Calculated properties

crystal; space group; functional; remark; lowest optical phonon frequency at Γ (imaginary shown as negative) [cm⁻¹]
PdNiSi; P4/nmm; SevenNet-l3i5 (machine-learned potential); -; 85.68
CoAgAl5; R3m; EAM (force field); doubtful: it relaxed to a cell whose proportions differ from the given one's by over 8%; 42.25
Rb2FeSe2O6; #166; PBEsol; -; 68.33
Ba6Pd5O15; #155; SevenNet-0 (machine-learned potential); -; 52.71